* ZnO (zinc oxide) in P6_3mc, #186, arsenic on the oxygen sublattice at a threading screw dislocation with b = [0001], b = [0001], line direction [0001], lowest-energy core found, one defect every 10.4 Å along the line: r2SCAN distance from As to its nearest atom (in the bulk, charge +1) 2.39 Å, Löwdin charge of As (in the bulk, charge +1) -0.88 e, Hirshfeld moment of As (in the bulk, charge +1) 0.87 μB